Computed values

In<sub>2</sub>Al<sub>3</sub>P<sub>3</sub>Sb<sub>2</sub> (space group No. 160), (11-20) face, 4.2 Å film
functional: HSE06
calculated lowest direct bandgap: 2.410 eV

CaMgF<sub>4</sub> (space group No. 15), (001) face, 7.8 Å film
functional: HSE06
calculated lowest direct bandgap: 7.977 eV

Na<sub>2</sub>LiPSe<sub>4</sub> (space group No. 82)
functional: HISS
calculated lowest direct bandgap: 2.796 eV

CdHg2Zn2Se5 (space group I-4m2), (100) surface, 6.3 Å film
functional: HSE06
calculated lowest direct bandgap: 1.863 eV

PbBi<sub>2</sub>S<sub>4</sub> (space group No. 166)
functional: HSE06
calculated lowest direct bandgap: 1.367 eV
directionally averaged hole effective mass (harmonic mean): 0.643 m₀

Sn<sub>2</sub>Ge<sub>3</sub>Se<sub>4</sub>Te (space group No. 8), (010) face, 8.2 Å film
functional: r²SCAN
calculated lowest direct bandgap: 0.948 eV

SnTaO<sub>3</sub> (space group No. 5)
functional: HSE06
remark: doubtful: the gap is so narrow that the bands may be crossed or inverted
calculated lowest direct bandgap: 0.216 eV

Lu2Ge2O7 (space group C2/m), (110) surface, 5.4 Å film
functional: r²SCAN
calculated lowest direct bandgap: 3.942 eV

Hf<sub>3</sub>S<sub>3</sub>Se<sub>2</sub>Te (space group No. 8)
functional: HSE06+D3
calculated lowest direct bandgap: 0.847 eV

CsLiTlBi (space group No. 160), (11-20) face, 9.8 Å film
functional: HSE12
calculated lowest direct bandgap: 1.051 eV

KInTe<sub>2</sub> (space group No. 140)
functional: HSE06
calculated lowest direct bandgap: 2.066 eV

W<sub>2</sub>Mo<sub>3</sub>S<sub>4</sub>Se<sub>6</sub> (space group No. 8), free-standing 2D crystal, 1 layer
functional: HSE06+D3(BJ)
calculated lowest direct bandgap: 2.003 eV